First-principles data

Formula; Symmetry; Case; Functional; Remark; Result
Cd5S3Se2; R3m; (11-20) surface, 8.5 Å film; revPBE+D3; -; ionisation energy 5.84 eV
ZnInAlO4; R3m; -; HSE03; -; "computed largest gap near EF 3.216 eV; computed E_LUMO − E_HOMO 3.216 eV"
Gd2O2Se; P-3m1; (10-11) surface, 6.0 Å film; DFT (PBEsol); -; WF 2.04 eV
GeSi3; R-3m; Sb substituting for Ge, 1 in 8; DFT (LDA); doubtful: it includes the strain energy of another functional's geometry; substitutional energy 0.94 eV